* MoAl4 (Cm): DFT (r2SCAN) (remark: without LO-TO splitting) highest zone-center phonon frequency 432 cm-1
* 4H-BaMnO3 (P6_3/mmc): r2SCAN+U vibrational free energy (50 K) 62 meV/atom, vibrational free energy (100 K) 61 meV/atom, vibrational free energy (200 K) 51 meV/atom, vibrational free energy (298 K) 34 meV/atom, vibrational free energy (600 K) -56 meV/atom, vibrational free energy (1000 K) -231 meV/atom
* NH6PO4 (I-42d), holes: r2SCAN+SOC (remark: The holes are so heavy that they may hop rather than move in bands, which the calculation assumes) highest power factor over relaxation time (300 K) 12 ×10¹⁰ W/(m K² s), highest power factor over relaxation time (600 K) 11 ×10¹⁰ W/(m K² s), highest power factor over relaxation time (900 K) 9.9 ×10¹⁰ W/(m K² s)
* Cs2CoS2 (Ibam): r2SCAN+rVV10 and HSE06 highest polar longitudinal frequency 329 cm-1